According to r²SCAN, KPrTe4 (space group P4/nbm) has a largest principal value of the r2SCAN BTE lattice thermal conductivity tensor at room temperature of 1.51 W/mK.

According to r²SCAN, BaMgSbF (space group P4/nmm) has a largest principal value of the r2SCAN BTE lattice thermal conductivity tensor at room temperature of 4.31 W/mK.

At the r²SCAN+rVV10 level, CuIn5S8 (space group C2) (temperature: 300) shows a largest principal value of the r2SCAN BTE lattice thermal conductivity tensor at room temperature of 4.90 W/mK, an isotropic average of the lattice thermal conductivity tensor at room temperature without isotopic disorder (phonon Boltzmann equation, r2SCAN meta-GGA) of 4.37 W/mK, a 4-phonon to total scattering rate ratio for heat-carrying modes (phonon BTE, r2SCAN, 300 K) of 14.9 %, a κ-weighted median phonon MFP (r2SCAN, BTE, 300 K) of 80.8 nm, a κ_lat along the a axis at room temperature from the phonon Boltzmann equation in r2SCAN of 4.18 W/mK and a κ_lat,b (300 K, BTE, r2SCAN) of 4.90 W/mK.

According to r²SCAN, ZnBe3Se4 (space group P-43m) has a largest principal value of the r2SCAN BTE lattice thermal conductivity tensor at room temperature of 28.81 W/mK.

At the r²SCAN level, SrGeSe2 (space group Pmc2_1) shows a largest principal value of the r2SCAN BTE lattice thermal conductivity tensor at room temperature of 2.52 W/mK.

At the r²SCAN+rVV10 level, In7AlP8 (space group F-43m) shows a largest principal value of the r2SCAN BTE lattice thermal conductivity tensor at room temperature of 35.34 W/mK.

According to r²SCAN, KTa3O8 (space group P2_1/c) has a largest principal value of the r2SCAN BTE lattice thermal conductivity tensor at room temperature of 3.20 W/mK.

According to r²SCAN, MgCd2Te3 (space group Imm2) (temperature: 300) has a largest principal value of the r2SCAN BTE lattice thermal conductivity tensor at room temperature of 5.31 W/mK, an isotropic average of the lattice thermal conductivity tensor at room temperature without isotopic disorder (phonon Boltzmann equation, r2SCAN meta-GGA) of 5.05 W/mK, a 4-phonon to total scattering rate ratio for heat-carrying modes (phonon BTE, r2SCAN, 300 K) of 21.8 %, a κ-weighted median phonon MFP (r2SCAN, BTE, 300 K) of 193.0 nm, a κ_lat along the a axis at room temperature from the phonon Boltzmann equation in r2SCAN of 5.31 W/mK and a κ_lat,b (300 K, BTE, r2SCAN) of 4.68 W/mK.

According to r²SCAN, AgInS2 (space group Pna2_1) has a largest principal value of the r2SCAN BTE lattice thermal conductivity tensor at room temperature of 1.02 W/mK.

At the r²SCAN+rVV10 level, ordered Mg0.75Zn0.25S (space group Pmn2_1) (temperature: 300) shows a largest principal value of the r2SCAN BTE lattice thermal conductivity tensor at room temperature of 14.16 W/mK, an isotropic average of the lattice thermal conductivity tensor at room temperature without isotopic disorder (phonon Boltzmann equation, r2SCAN meta-GGA) of 14.14 W/mK, a 4-phonon to total scattering rate ratio for heat-carrying modes (phonon BTE, r2SCAN, 300 K) of 9.6 %, a κ-weighted median phonon MFP (r2SCAN, BTE, 300 K) of 90.1 nm, a κ_lat along the a axis at room temperature from the phonon Boltzmann equation in r2SCAN of 13.99 W/mK and a κ_lat,b (300 K, BTE, r2SCAN) of 12.39 W/mK.

At the r²SCAN+rVV10 level, ordered Mg0.5Cd0.5Se (space group P-4m2) (temperature: 300, grain: 20) shows a largest principal value of the r2SCAN BTE lattice thermal conductivity tensor at room temperature of 7.25 W/mK, an isotropic average of the lattice thermal conductivity tensor at room temperature without isotopic disorder (phonon Boltzmann equation, r2SCAN meta-GGA) of 7.05 W/mK, a 4-phonon to total scattering rate ratio for heat-carrying modes (phonon BTE, r2SCAN, 300 K) of 20.8 %, a κ-weighted median phonon MFP (r2SCAN, BTE, 300 K) of 72.3 nm, a κ_lat along the a axis at room temperature from the phonon Boltzmann equation in r2SCAN of 7.25 W/mK and a κ_lat,b (300 K, BTE, r2SCAN) of 7.25 W/mK.

According to r²SCAN+rVV10, Cu2ZnGeTeS3 (space group P1) (temperature: 300) has a largest principal value of the r2SCAN BTE lattice thermal conductivity tensor at room temperature of 7.29 W/mK, an isotropic average of the lattice thermal conductivity tensor at room temperature without isotopic disorder (phonon Boltzmann equation, r2SCAN meta-GGA) of 7.09 W/mK, a 4-phonon to total scattering rate ratio for heat-carrying modes (phonon BTE, r2SCAN, 300 K) of 12.7 %, a κ-weighted median phonon MFP (r2SCAN, BTE, 300 K) of 146.3 nm, a κ_lat along the a axis at room temperature from the phonon Boltzmann equation in r2SCAN of 6.79 W/mK and a κ_lat,b (300 K, BTE, r2SCAN) of 7.21 W/mK.

At the r²SCAN level, BeSnAsP (space group Cc) shows a largest principal value of the r2SCAN BTE lattice thermal conductivity tensor at room temperature of 29.37 W/mK and a κL(isotopically pure)/κL(natural) − 1 (r2SCAN, 300 K) of 6.6 %.

At the r²SCAN+rVV10 level, wurtzite-stannite Cu2CdGeS4 (temperature: 300) shows a largest principal value of the r2SCAN BTE lattice thermal conductivity tensor at room temperature of 4.96 W/mK, an isotropic average of the lattice thermal conductivity tensor at room temperature without isotopic disorder (phonon Boltzmann equation, r2SCAN meta-GGA) of 4.49 W/mK, a 4-phonon to total scattering rate ratio for heat-carrying modes (phonon BTE, r2SCAN, 300 K) of 16.7 %, a κ-weighted median phonon MFP (r2SCAN, BTE, 300 K) of 145.7 nm, a κ_lat along the a axis at room temperature from the phonon Boltzmann equation in r2SCAN of 4.96 W/mK and a κ_lat,b (300 K, BTE, r2SCAN) of 3.69 W/mK.

According to r²SCAN, delafossite AgGaO2 (space group R-3m) has a largest principal value of the r2SCAN BTE lattice thermal conductivity tensor at room temperature of 28.86 W/mK.

According to r²SCAN, Ca3SiO5 (space group P6_3mc) has a largest principal value of the r2SCAN BTE lattice thermal conductivity tensor at room temperature of 3.58 W/mK.

At the r²SCAN level, Y3InS6 (space group Pnnm) shows a largest principal value of the r2SCAN BTE lattice thermal conductivity tensor at room temperature of 2.67 W/mK.

At the r²SCAN+rVV10 level, ordered Cd0.5Zn0.5Te0.5Se0.5 (space group R3m) shows a largest principal value of the r2SCAN BTE lattice thermal conductivity tensor at room temperature of 7.02 W/mK.

According to r²SCAN+D4, SiSe (space group Pnma) has a largest principal value of the r2SCAN BTE lattice thermal conductivity tensor at room temperature of 7.40 W/mK.

According to r²SCAN, Cu2CdSnSeS3 (space group Cm) has a largest principal value of the r2SCAN BTE lattice thermal conductivity tensor at room temperature of 5.80 W/mK.

At the r²SCAN level, ZnBeO2 (space group I-42d) shows a largest principal value of the r2SCAN BTE lattice thermal conductivity tensor at room temperature of 28.22 W/mK.

According to r²SCAN, ordered SrSe0.5S0.5 (space group R-3m) has a largest principal value of the r2SCAN BTE lattice thermal conductivity tensor at room temperature of 7.29 W/mK.

According to r²SCAN, MgInON (space group Pca2_1) has a largest principal value of the r2SCAN BTE lattice thermal conductivity tensor at room temperature of 34.21 W/mK.

At the r²SCAN level, YScO2(O2) (space group C2/m) shows a largest principal value of the r2SCAN BTE lattice thermal conductivity tensor at room temperature of 14.62 W/mK.

According to r²SCAN, YMoN2 (space group P-1) (temperature: 300) has a largest principal value of the r2SCAN BTE lattice thermal conductivity tensor at room temperature of 18.99 W/mK, an isotropic average of the lattice thermal conductivity tensor at room temperature without isotopic disorder (phonon Boltzmann equation, r2SCAN meta-GGA) of 17.47 W/mK, a 4-phonon to total scattering rate ratio for heat-carrying modes (phonon BTE, r2SCAN, 300 K) of 3.0 %, a κ-weighted median phonon MFP (r2SCAN, BTE, 300 K) of 70.8 nm, a κ_lat along the a axis at room temperature from the phonon Boltzmann equation in r2SCAN of 18.82 W/mK and a κ_lat,b (300 K, BTE, r2SCAN) of 16.14 W/mK.

At the r²SCAN+rVV10 level, Sr3(BO3)As (space group P63/mmc) shows a largest principal value of the r2SCAN BTE lattice thermal conductivity tensor at room temperature of 3.35 W/mK.

At the r²SCAN level, NaInS2 (space group R-3m) shows a largest principal value of the r2SCAN BTE lattice thermal conductivity tensor at room temperature of 3.36 W/mK.

At the r²SCAN level, K2CuP (space group Cmcm) shows a largest principal value of the r2SCAN BTE lattice thermal conductivity tensor at room temperature of 2.00 W/mK.

At the r²SCAN level, Ca3SnTe4 (space group R-3m) (temperature: 300) shows a largest principal value of the r2SCAN BTE lattice thermal conductivity tensor at room temperature of 2.11 W/mK, an isotropic average of the lattice thermal conductivity tensor at room temperature without isotopic disorder (phonon Boltzmann equation, r2SCAN meta-GGA) of 2.09 W/mK, a 4-phonon to total scattering rate ratio for heat-carrying modes (phonon BTE, r2SCAN, 300 K) of 22.2 %, a κ-weighted median phonon MFP (r2SCAN, BTE, 300 K) of 14.4 nm, a κ_lat along the a axis at room temperature from the phonon Boltzmann equation in r2SCAN of 2.11 W/mK and a κ_lat,b (300 K, BTE, r2SCAN) of 2.11 W/mK.

According to r²SCAN, chalcopyrite ZnGeP2 (space group I-42d) has a largest principal value of the r2SCAN BTE lattice thermal conductivity tensor at room temperature of 41.68 W/mK.

At the r²SCAN level, Bi2MgO6 (space group P4_2/mnm) shows a largest principal value of the r2SCAN BTE lattice thermal conductivity tensor at room temperature of 13.92 W/mK and a κL/κL,bulk for a grain size of 50 nm (r2SCAN, 300 K) of 42.8 %.

According to r²SCAN+rVV10, AgCd2InSe4 (space group I-42m) has a largest principal value of the r2SCAN BTE lattice thermal conductivity tensor at room temperature of 1.51 W/mK.